First-principles data

otherwise H-covered Si(001)-2×1, reaction SiH3CH3(g) → SiH2CH3* + H* (dissociative adsorption) at the two atoms of one dimer (bare Ge and bare Ge), 2.36 nm² cell
functional: transition-state theory on r²SCAN+rVV10
remark: this method missed its lab check on barriers
log10(k/s⁻¹) from the adsorbed state at 800 °C: 9.8
log10(k/s⁻¹) from the adsorbed state at 1000 °C: 10.2

H-passivated Si(001)-(2×1), reaction GaCl3(g) + H* → GaCl2* + HCl(g) (exchange with a surface group; the two bonds swap partners) at a surface Si atom, surface cell area 2.36 nm²
functional: transition-state theory on ωB97M-V//r²SCAN+rVV10 with a CCSD(T) cluster correction
remark: not checked against measurements
log10(k/s⁻¹) from the adsorbed state at 800 °C: 6.5
log10(k/s⁻¹) from the adsorbed state at 1000 °C: 7.5